| crystal | case | method | remark | work-function-corrected C 1s BE shift (adsorbate-free surface Φ added) relative to C bonded to 2 O and C in gas-phase AcOH [eV] |
|---|---|---|---|---|
| W(110) (clean surface) | C atom (bonded to 2 O and C, and to W of the surface) of intact adsorbed acetic acid, coverage 0.88 per nm² | RPBE ΔSCF on r2SCAN+rVV10 geometries | not checked against measurements; at best metastable, as a reacted form is lower | -3.79 |